SiSn in Pnnm, (110) face, hydrogen-terminated film, 9.8 Å thick
functional: DFT (r2SCAN)
E<sub>surf</sub> with the bulk solid and H<sub>2</sub> molecules as reference states: 0.467 J/m2

Ge<sub>4</sub>Ni<sub>3</sub>Rh in Pm, V<sub>Ge</sub><sup>×</sup> center (site 1 of 4), 32-site supercell, all Δμ = 0 relative to the elemental phases
functional: vdW-DF2
remark: doubtful: it includes the strain energy of another functional's geometry
formation energy E<sub>f</sub>: 0.62 eV

BiCsGaH in P3m1, (11-20) face, 13.6 Å thick
functional: DFT (LDA)
calculated band-gap energy: 1.04 eV

C<sub>2</sub>Ge<sub>2</sub>Si<sub>3</sub>Sn in P3m1, Al<sub>Si</sub> center (next to 3 C and 1 Ge), substituted fraction x = 1/12
functional: AM05
mean density of states in a window of roughly ±0.4 eV centred on E<sub>F</sub>: 0.082 states/eV per atom

AgScSe<sub>4</sub>Sn<sub>2</sub> in P2/m, Mn<sub>Ag</sub> center, substituted fraction x = 1/4
functional: r²SCAN+rVV10
remark: doubtful: the moment doesn't fit the electron count, so bands are partly filled on this k-mesh
calculated width of the largest electronic gap close to E<sub>F</sub>: 0.454 eV
calculated energy gap between occupied and unoccupied states: 0.000 eV

KLiS in P6<sub>3</sub>/mmc, (11-20) face, 4.2 Å thick
functional: PET-OMat-S (machine-learned potential)
surface energy per unit area: 0.39 J/m2

Pd13Ag3 in Amm2, Li substituting for Pd (site 5 of 7), 1 in 26
functional: DFT (r2SCAN)
energy of substitution: -0.94 eV

La<sub>2</sub>MgNbO<sub>6</sub> in R-3
functional: DFT (r2SCAN)
mean density of states in a window of roughly ±0.2 eV centred on E<sub>F</sub>: 0.446 states/eV per atom